First-principles data

At the BEEF-vdW level, CsGeSb (P3m1) shows a lowest optical phonon at the zone centre (negative if imaginary) of 53.75 cm⁻¹. At the HSE06 hybrid DFT level, Rb4K4SeS3 (Pm) shows a highest zone-centre vibration of the computed cell of 190.3 cm⁻¹ and an energy of mixing from RbKS and RbKSe in the Pnma structure of 1.995 meV/atom. At the r2SCAN+rVV10+SOC level, CsBaBr3 (Pnma) shows an energy of formation of -2.52 eV/atom. According to DFT (PBEsol), Mg2AgAlS4 (I-42m) has a hole mass (harmonic mean over directions) of 1.793 m_e, a shear modulus (Hill average) of 19.44 GPa, a Young's modulus (Hill average) of 53.02 GPa, an elastic constant C11 of 81.82 GPa and an elastic constant C12 of 58.66 GPa. According to r2SCAN meta-GGA, ordered Zn2Sn0.5Si0.5O4 (F-43m) has a density of 5.986 g/cm³, a mean distance to the nearest neighbour of 1.876 Å, a lattice constant a of 8.411 Å and a mean distance from the Zn site to its 6 nearest neighbours of 2.112 Å. At the r2SCAN meta-GGA level, BaCaBiAsO6 (R3) shows a volume of 13.8 Å³/atom. At the DFT-LDA level, MgZn2C3N6 (C2/m) shows a mean electron mass of 0.75 m_e. According to BEEF-vdW, MgZn2O3 (P3m1) ((0001)-plane biaxial strain: +3%) has a volume of 13.0 Å³/atom. At the r2SCAN meta-GGA level, ordered CsCl0.25Br0.75 (Pm-3m) shows a calculated smallest direct gap of 5.000 eV. At the PET-MAD-S 1.6 (machine-learned potential) level, HfPt2Au (I4/mmm) shows a bulk modulus of 183 GPa. At the HSE06 hybrid DFT level, Ni2AuAl (P4/mmm) shows a calculated band gap of 0.00 eV. At the r2SCAN meta-GGA level, HfTaIn4 (P4/mmm) ((001)-plane biaxial strain: +1%) shows a lattice constant a of 4.322 Å, a lattice constant c of 7.270 Å, a density of 10.01 g/cm³, a mean distance to the nearest neighbour of 2.926 Å, a shortest distance from Ta to its first shell of neighbours of 3.056 Å and a longest distance from Ta to its first shell of neighbours of 3.087 Å.